Calculated properties

At the r2SCAN+rVV10 and r2SCAN level, Ca3As2P in P-62m shows a largest longitudinal e of 0.02 C/m², a largest longitudinal d of 0.3 pC/N, a largest shear d of 0.5 pC/N, a size of hydrostatic d of 0.0 pC/N, a largest longitudinal g of 2.9 mV m/N and a largest thickness coupling k2 of 0.0 %.